DFT results

Compound  Symmetry  Case  Method  Result
AlSnN2Br  I-4m2, no. 119  (100) slab, film thickness 5.5 Å  PBEsol  surface energy per unit area 0.98 J/m²
SiTe2  I-42d, no. 122  (110) slab, film thickness 20.0 Å  PBEsol  ⟨d_NN⟩ 2.489 Å; slab thickness between the outermost nuclei 19.00 Å; minimum distance between any two atoms 2.319 Å
Fe4Ni  Fmmm, no. 69  (010) slab, film thickness 7.8 Å  PBEsol  mean density of states in a window of roughly ±0.2 eV centred on E_F 1.060 states/eV per atom; largest local spin magnetic moment μ_spin 2.713 Bohr magnetons
SnGeSb4Te6Se2  -  sheet  PBEsol  CBM depth below vacuum 4.36 eV